monoclinic ZrO2 (space group P21/c), Co on Zr's site, charge -1, spin 2, about C1 symmetry, nucleus: O with 3 Zr at 2.12 to 2.25 Å and 1 Co at 2.30 Å, 2.3 Å from the atom with the most spin by HSE06 -> p-orbital spin population in the atom's PAW sphere 0.042 electrons
tantalum disilicide (space group P6222), C40-type, [10-10] tensile loading, transverse and shear stresses relaxed by r2SCAN -> true stress in tension at 1% strain 3.41 GPa, true stress in tension at 2.5% strain 8.00 GPa, true stress in tension at 5% strain 14.3 GPa, true stress in tension at 7.5% strain 19.1 GPa, true stress in tension at 10% strain 22.5 GPa, true stress in tension at 12.5% strain 24.7 GPa
freestanding (011)-oriented HfO2 thin film 8 cation layers thick, cut from the ferroelectric orthorhombic Pca2_1 phase, polar axis [001], F-substituted surfaces, 1 O per 37 Å² on each face exchanged for 2 F apiece by PBEsol on r²SCAN+rVV10 geometries (remark: not checked against measurements; includes the effect of the field from its faces' net charge; the bare film is only metastable; it may have no barrier to the lower form; only metastable) -> total-energy change per oxygen atom of the bare film replaced by 2 F, with uptake of HF and release of H2O (exothermic if negative) -2.798 eV
rutile-type TiO2 with 1 substitutional La on the Ti sublattice and 1 interstitial Li per 16-formula-unit cell, lowest-energy configuration found, relaxed to zero stress, space group P1, ideal rutile axes with a ≤ b, single domain at 0 K and constant strain by r²SCAN+rVV10 with PBEsol's Born charges and ε∞ (remark: this method missed its lab check; the rutile cell is partly reconstructed; the rutile cell can't hold a distortion that may lower it; undoped rutile TiO2 comes out much too soft) -> smallest principal value of the zero-frequency dielectric tensor 89.2, second-largest principal static dielectric constant 103, max. principal static k-value 205
alpha-aluminium oxide, Rh_i defect, energetically preferred configuration in each charge state by DD-r²SCAN (remark: the supercell may bias an open shell's anisotropy; not checked against measurements) -> dE_f/dε_∥ ((001) biaxial strain, tension positive, charge state +1, EF = E_VBM) -280 meV/%, strain coefficient of the formation energy for uniaxial stress along [100], tension positive, charge state q = +1, EF = VBM -99 meV/%
a-InGaZnO (In:Ga:Zn = 4:1:1), O atom (bonded to 4 In; 3.10 Å from the defect) at an O vacancy holding one H (charge -1; as H on metal; the missing O was bonded to 3 In; nearest metals In at 2.0 Å, In at 2.1 Å, In at 2.3 Å, In at 3.1 Å and In at 3.3 Å) by r2SCAN (remark: not checked against measurements; a learned potential made the glass; metals trap two of the electrons, and in HSE06 such forms are almost never as stable as charge +1; includes a lasting rearrangement of the glass; without the cell's charged background, about 0.2 eV higher per unit of positive charge; with the core hole its sign may differ) -> initial-state oxygen 1s core-electron binding energy minus its mean value in the film without defects 0.16 eV, initial-state contribution to the O 1s binding energy shift, referenced to the same atom with no defect present 0.00 eV
free-standing rutile (P42/mnm) TiO2(110) slab with 6 cation layers, Al,F co-doped 2×1 cell, 1 Al on Ti and 1 F on O per 38 Å² cell, bare, dopants in the middle layers by LDA on r²SCAN+rVV10 geometries (remark: not checked against measurements) -> solution energy (taking up corundum and HF and giving off rutile TiO2 and H2O) -0.425 eV per Al, magnitude of the dopant-induced change in the vacuum potential step across the slab 0.20 eV
RuAl (space group Pm-3m), Re migration by the vacancy mechanism, on Al's site, paired with a vacancy of Al, rich limits set by the pure elements or spontaneous vacancies, ignoring other compounds by r2SCAN (remark: this method missed its lab check; the vacancy wasn't relaxed in its final electronic state; diffusion in real samples may be far faster) -> diffusion activation energy at the equilibrium vacancy concentration under Ru-rich conditions 7.14 eV, diffusion activation energy at the equilibrium vacancy concentration under Al-rich conditions 8.56 eV
wurtzite AlN with Mg on 25% of the cation sites and Sn on 25% of the cation sites, stress-free, one quasi-random Al24Mg12Sn12N48 cell by HSE06 on r²SCAN+rVV10 geometries (remark: this method missed its lab check) -> computed bandgap (counting any defect levels) 2.06 eV
amorphous In-Zn oxide (In:Zn = 2:1), O atom (bonded to 4 In; 3.49 Å from the defect) at interstitial H (charge -1; as a hydroxyl; nearest metals Zn at 2.4 Å, Zn at 2.6 Å, In at 2.7 Å, In at 2.8 Å and In at 2.8 Å) by r2SCAN (remark: such values missed their lab check; a learned potential made the glass; it may ionize in a larger cell; metals trap two of the electrons, and in HSE06 such forms are almost never as stable as charge +1) -> ¹⁷O quadrupolar coupling constant C_Q 1.90 MHz, quadrupolar asymmetry parameter ηQ 0.84
Pt(111) surface with a 1/4 ML (2×2) oxygen overlayer in fcc hollow sites, C atom (in C9H9O3Ru; bonded to O and Ru, and to Pt of the surface; C-O 1.17 Å, C-Ru 2.00 Å, C-surface Pt 2.04 Å) of the adsorbed product of the step Ru(dmbd)(CO)3 → C9H9O3Ru* + H* (Ru(dmbd)(CO)3 dissociates at a C-H bond of one of the diene's methyls; dmbd = 2,3-dimethylbutadiene), adsorbed at an areal density of 0.94/nm² by RPBE ΔSCF on r²SCAN+rVV10 geometries (remark: its lab check passed, but had no case like this; the program warned about the relaxation's electronic state; the product may have lower forms) -> C 1s binding energy (referenced to the Fermi level, calibrated to one measured line) 286.02 eV
Ga replacing Hf near the interface of an amorphous HfO2 layer on amorphous InGaZn4O7, layer: amorphous HfO2, distance from interface 2: 0.4 Å, bonded atoms: 7 O by HSE06 (remark: one site in one model) -> total spin magnetisation in charge state +1 0.00 μB, shortest bond distance from the Ga atom, to a neighbouring O, charge state +1 1.866 Å, IAO charge of the Ga atom, charge state +1 1.02 e
gas-phase ion-pair formation e⁻ + Ti(CH2Ph)Cl3 → TiCl3⁻ + CH2Ph⁺ + e⁻ by ωB97M-V//ωB97X-D3(BJ) (remark: not checked against measurements; far from the other functionals) -> 0 K thermochemical threshold energy 6.69 eV
TaN (space group P-6m2), interstitial I, most stable site, I takes a site of N and pushes that atom out, I next to 4 N and 6 Ta, host N displaced off the lattice sites by r2SCAN -> I Bader charge -0.46 e, Bader atomic volume of iodine 17.0 Å³
gaseous AlH(OH)2, name: hydridodihydroxoaluminium by G0W0@ωB97X-D3(BJ)//ωB97X-D3(BJ) (remark: not checked against measurements) -> electron binding energy of occupied level 8, numbered downward from the highest with degenerate levels taken together 30.8 eV
Al2Se3 monolayer in the α-In2Se3 structural family, polar initial geometry, 4-coordinated metal lower and 6-coordinated metal upper, then relaxed by LDA (remark: not checked against measurements; another form is lower than the polar one) -> computed bandgap 1.51 eV
cubic Y2O3 (space group Ia-3), Hf on Y's site next to a vacancy of O, charge 0, spin 1/2, on the Y site with 6 O at a mean 2.28 Å, about C1 symmetry, nucleus: Hf with 5 O at 2.06 to 2.23 Å, part of the defect, 4.1 Å from the atom with the most spin by DD-PBE0 on HSE06 geometries (remark: hardly checked against measurements for such a metal; the isotropic part lacks core polarization) -> isotropic hyperfine coupling constant of ¹⁷⁷Hf 55.2 MHz, dipolar ¹⁷⁷Hf hyperfine coupling constant T (A∥ = a_iso + 2T) 1.94 MHz
tetragonal (P42/nmc) HfO2 co-doped with 3.12 at.% Sr and 3.12 at.% W (cation basis), fully relaxed Hf30SrWO64 supercell, one special quasi-random structure by r²SCAN+rVV10 (remark: the tetragonal cell is distorted, and is tetragonal only on average) -> effective coordination number of oxygen 3.2, mean bond distance of O to its bonded neighbours 2.122 Å
aluminium antimonide, La_Al defect, charge-neutral defect, La relaxed from the lattice site to an interstitial-like position next to a vacancy by PBEsol (partly with r²SCAN force constants) + T-matrix (remark: not checked against measurements) -> lowest-lying phonon scattering resonance frequency, phase-shift derived, sharp or broad 1.1 THz
uncovered (100) face of Si0.5Ge0.5, reconstructed into asymmetric dimers with primitive (2×2) periodicity, Cl atom (bonded to Zr, and to Si of the surface; one of 2 alike) of intact adsorbed ZrCl4, adsorbed at an areal density of 0.82/nm² by r²SCAN+rVV10 (remark: one random arrangement of the alloy) -> Cl–Zr bond length 2.59 Å, Cl(adsorbate)-Si(surface) bond distance 2.26 Å, vertical position with respect to the top non-H surface atom prior to adsorption 1.4 Å
cleavage of the Zr–O bond by aqueous H2PO4⁻ in the Zr(OH)3-OZr(OH)3 cluster model of ZrO2, 3 additional explicit waters, etchant concentration 1 mol/L, via initial coordination of the entering group to the metal by ωB97M-V/SMD//B3LYP-D4 (remark: this method missed its lab check; in ωB97M-V/SMD it lies below a neighboring minimum, so is no barrier from that side; includes the metal's uptake of water; the metal may hold too few waters; forms with a further bridge, which can be much lower, were left out) -> G(TS2) − G(separated reactants) for H transfer at 25 °C -94.8 kJ/mol
α-Ga2O3 (R-3c) with Ce on 6.25% of the Ga sites (2.6×10²¹ cm⁻³), periodic array of neutral dopants, at the undoped r2SCAN lattice, no spin-orbit coupling by TASK on r²SCAN geometries (remark: not checked against measurements; dopant states pin the Fermi level, so the carrier count is an estimate) -> εF − εc 0.261 eV
(001) facet of SnF4, ligand transfer F* + BCl3 → Cl* + BFCl2, which hands Cl to a top Sn atom (originally bonded to 6 F; already with 1 Cl in place of as many F), 1.65 nm² surface cell by RPBE//r²SCAN+rVV10 (remark: not checked against measurements; the product has a lower form) -> reaction energy from the separated reactants to the separated products 0.48 eV, desorption energy of the gaseous reaction product -0.34 eV
amorphous gallium-zinc oxide (5:1 Ga:Zn), O atom (neighbours Ga at 1.84 Å (which has 4 O), Zn at 2.04 Å (3 O), Zn at 2.06 Å (4 O), Zn at 2.10 Å (5 O); 2.65 Å from the defect) at an O vacancy (charge 0; the missing O was bonded to 1 Ga and 2 Zn; nearest metals Ga at 1.5 Å, Zn at 1.6 Å, Zn at 2.5 Å, Ga at 3.2 Å and Ga at 3.5 Å) by r²SCAN with a full core hole (remark: such values missed their lab check; a learned potential made the glass) -> O K-edge XANES onset shift (same atom, with defect minus without) 0.07 eV, O K-edge XAS spectral centroid relative to that of the same atom in the absence of the defect -0.04 eV
polar orthorhombic (Pca21) HfO2 with Sr on 3.12% of the cation sites and compensating vacancies on 1.56% of the O sites, (001) film at +2% biaxial strain, one quasi-random Hf31SrO63 cell, uniform polarization reversal with oxygen crossing the cation planes, through Pbcm by PBEsol (remark: not checked against measurements) -> energy barrier to polarisation reversal, ΔEb 165.8 meV per formula unit, reaction energy of polarization switching, E_final − E_initial, without dopant rearrangement -0.1 meV per formula unit, ½ΔP on switching, c-axis component 68.6 μC/cm²
RhCl(PF3)2* dissociation to Rh(PF3)2* + Cl* on Al/Rh(111) with 11.4 Al atoms/nm², surface cell area 1.57 nm² by RPBE//rev-vdW-DF2 (remark: the surface itself rearranges; counts from the reactant's rearranged layer; the top may be too high, as its layer is in a higher form than the reactant's; the search may have missed a lower arrangement of the layer; the top lies below the separated reactants or products) -> transition-state level on the energy profile, with the gas-phase reactant as zero -3.28 eV
interstitial O near the interface of amorphous ZrO2 on amorphous Al2O3, 0.2 Å into the amorphous Al2O3 from interface 2, bonded to 1 Al + 1 O + 2 Zr at charge 0, bonded to 1 Al + 2 Zr at charge -2, Fermi level at the VBM of amorphous ZrO2, against O2 molecules by r2SCAN (remark: one site in one model; not checked against measurements) -> defect formation energy in charge state 0 0.61 eV, defect formation energy in charge state -1 2.05 eV
Al(C2H5)2(dmap) adsorbed on Al/Cu-terminated θ-CuAl2(101), dmap: 1-dimethylamino-2-propoxide by rev-vdW-DF2 (remark: this method missed its lab check) -> Ead (negative = bound) -1.60 eV, formation energy w.r.t. Al(s) + CH4(g) + H2O(g) + NH3(g) + H2(g) 4.19 eV
SiH3-SnH3 + H2O2 reaction in water (Si–Sn bond oxidation, cluster model of SiGeSn), alternative to the lowest reaction path found, via single-step oxidation, 3 extra explicit waters, c(etchant) = 1 mol/L by PBE0-D3(BJ)/SMD//B3LYP-D4 (remark: this method missed its lab check) -> Gibbs free energy of activation ΔG‡ at 25 °C for the greatest climb from the reactants or any previously reached minimum 120.1 kJ/mol
reaction Al(N(CH3)2)3Br* → Al(N(CH3)2)3* + Br* on Al-terminated D023-ZrAl3(110) by RPBE//rev-vdW-DF2 (remark: this method puts whole depositions too far uphill) -> reaction energy with each species adsorbed separately -0.75 eV
iodine-doped cubic-phase ZnS (F-43m) (I on 3.12% of S sites, 8.0×10²⁰ I atoms per cm³), periodic dopants in the neutral charge state, lattice vectors of the r2SCAN-relaxed undoped host, spin-orbit effects omitted by r2SCAN (remark: not checked against measurements) -> Ω_cell × rms electron–dopant matrix element Mkk′ for k and k′ 0.58 Å⁻¹ apart at 1.17 eV from the band edge 78 eV Å³
amorphous SiO2 with 4.1 F/nm², ligand transfer F* + SOCl2 → Cl* + SOFCl, which hands Cl to a top Si atom (originally bonded to 3 O and 1 F), 1.45 nm² surface cell by RPBE//r²SCAN+rVV10 (remark: r2SCAN+rVV10 missed its lab check on barriers; one patch of a glass that a learned potential made; the surface is metastable, as it has a lower form) -> energy barrier from the adsorbed state 2.17 eV, TS energy relative to separated reactants 2.49 eV, reverse barrier from the adsorbed products 1.16 eV, overall activation barrier including product desorption (maximum energy increase from any state to a subsequent one) 2.49 eV